Computed values

formula, symmetry, system, method, remark, result
amorphous Ga-Zn oxide (Ga:Zn = 1:1), -, "Ga atom (bonded to 4 O at 1.84 to 1.89 Å), defect-free, quenched sample 5", DFT (r2SCAN), such values missed their lab check; a learned potential made the glass, nuclear quadrupole coupling constant C_Q of ⁷¹Ga 35.3 MHz; EFG asymmetry parameter η 0.17
Y-substituted m-phase ZrO2 (P21/c) with an Y cation fraction of 12.5% and a compensating O-vacancy fraction of 3.12%, -, "epitaxial constraint: polar phase (001), biaxial strain -2%, orientation of lowest energy for this phase, 1 SQS, Zr28Y4O62", r2SCAN+rVV10, -, average QTAIM atomic charge of Y 2.24 e; average QTAIM atomic charge of Zr 2.67 e; average QTAIM atomic charge of O -1.35 e
reaction Ru(C6H6)(chd)* → Ru(cyclo[CH2CHCHCHCHCH])(C6H6)* + H* on Ru(10-15) precovered with 5.9 O per nm², -, "1.69 nm² cell, chd: 1,3-cyclohexadiene", harmonic transition-state theory on r2SCAN+rVV10//rev-vdW-DF2, "the same calculation in rev-vdW-DF2 missed its lab check on clean surfaces' barriers; the layer rearranges into a higher form than its reference, and a lower one may exist; an adsorbate's ring lies on the surface, and has nearly left its metal; the barrier may be far too high, as the path may not begin at the reactant's lowest pose; the search may have missed a lower arrangement of the layer; the barrier may be too low, as DFT didn't follow the whole path; may be too fast, as any rise to the separated fragments isn't counted", log10(kf/s⁻¹) at 200 °C 8.6; log10(kf/s⁻¹) at 300 °C 9.6; log10(kf/s⁻¹) at 400 °C 10.2
the gas-phase ligand exchange MoO2(acac)2 + SiH2I2 → MoO2(acac)I + SiH2IOC(CH3)(CHC(CH3)(O)), -, acac: acetylacetonate, ωB97X-D3(BJ), -, d(Mo-O) for the reacting bond of reactant 1 2.00 Å; Mo–O Mayer bond order in the first reactant (reacting bond) 0.95; Hirshfeld charge q_Mo in reactant 1 0.93 e; Si–I interatomic distance for the bond undergoing reaction in the second reactant 2.41 Å; Mayer's bond order for the reacting silicon-iodine bond in the second-listed reactant 1.18; Hirshfeld partial charge on the Si atom of the second reactant 0.24 e
reaction of SiI(CH3)2(N(CH3)2) with HI in the gas phase to give SiI2(CH3)(N(CH3)2) and CH4, -, -, ωB97X-D3(BJ), -, d(Si-C) for the reacting bond of reactant 1 1.86 Å; Si–C Mayer bond order in the first reactant (reacting bond) 1.18; Hirshfeld charge q_Si in reactant 1 0.37 e; H–I interatomic distance for the bond undergoing reaction in the second reactant 1.61 Å; Mayer's bond order for the reacting hydrogen-iodine bond in the second-listed reactant 0.99
underdense amorphous InGaZnO4 of density 4.75 g/cm³, -, "O atom (bonded to 1 In, 1 Ga and 1 Zn; to 1 In, 1 Ga and 2 Zn without the defect; 2.70 Å from the defect) at interstitial H (charge +1; as a hydroxyl; nearest metals Ga at 2.4 Å, Zn at 2.6 Å, In at 2.7 Å, Ga at 3.2 Å and Zn at 3.3 Å)", HSE06 on r2SCAN geometries, such values missed their lab check; a learned potential made the glass; includes a lasting rearrangement of the glass, ¹⁷O QCC (C_Q) 4.93 MHz
"borosilicate glass B-O scission by H3PO4 (aqueous, cluster model B(OH)2-OSi(OH)3)", -, "no further explicit waters, etchant at 1 mol/L, associative path", DLPNO-CCSD(T)/CBS//B3LYP-D4 plus ωB97M-V/SMD solvation, this method missed its lab check; the change with temperature is unreliable, base-10 logarithm of the per-bond Eyring rate in s⁻¹ at 80 °C and an etchant concentration of 1 mol L⁻¹ 2.8; base-10 logarithm of the per-bond Eyring rate in s⁻¹ at 160 °C and an etchant concentration of 1 mol L⁻¹ 3.0
amorphous InGaO_x (In/Ga = 1/5), -, "O atom (bonded to 1 In and 2 Ga; 2.92 Å from the defect) at an O vacancy holding one H (charge +1; as H on metal; the missing O was bonded to 3 Ga; nearest metals Ga at 1.9 Å, Ga at 2.1 Å, Ga at 2.4 Å, Ga at 3.4 Å and Ga at 3.6 Å)", LAK on r2SCAN geometries, such values missed their lab check; a learned potential made the glass; includes a lasting rearrangement of the glass, ¹⁷O QCC (C_Q) 5.42 MHz
sapphire (Al2O3), -, "aluminum vacancy adjacent to hafnium incorporated on the aluminum sublattice, charge 0, spin 1, about C1 symmetry, nucleus: Al with 6 O at 1.84 to 1.99 Å, 3.38 Å from the atom with the most spin", PBEsol on HSE06 geometries, -, ²⁷Al quadrupolar coupling constant -1.83 MHz; atomic spin population (Voronoi partitioning) -0.003 electrons
h-BN, P6_3/mmc, "silicon incorporated on the boron sublattice adjacent to carbon incorporated on the boron sublattice, at the measured lattice, charge +1, spin 1/2, about C1 symmetry, nucleus: N with 3 B at 1.45 Å, 3.0 Å from the atom with the most spin", DD-PBE0 on HSE06 geometries, -, isotropic hyperfine parameter A_iso of ¹⁴N 16.2 MHz; ¹⁴N dipolar HFCC A_dip (A∥ = A_iso + 2A_dip) 4.35 MHz; ¹⁴N quadrupole coupling constant e²qQ/h -0.07 MHz; atomic spin population (Voronoi partitioning) 0.093 electrons
second transition state in the aqueous cleavage of the Si-O bond of Si(CH2CH2CF3)(OH)2-OSiH3 (a cluster model of a low-k film or a silane's monolayer) by H3PO4, -, "3 further explicit waters, etchant at 1 mol/L, associative path; at this point: Si-O breaks", B3LYP-D4/C-PCM, -, length of the Si–O bond to the leaving group 2.221 Å; magnitude of the unstable-mode frequency 51 1/cm
"Mg/Hf co-substituted GaN in the layered hexagonal phase, kept flat, with cation-site fractions of 8.33% and 8.33%, respectively", -, "-2% biaxial strain relative to the wurtzite phase's (0001) plane, one Ga40Mg4Hf4N48 SQS cell", HSE06 on r2SCAN+rVV10 geometries, not checked against measurements, ΔE vs. wurtzite film 548.0 meV per formula unit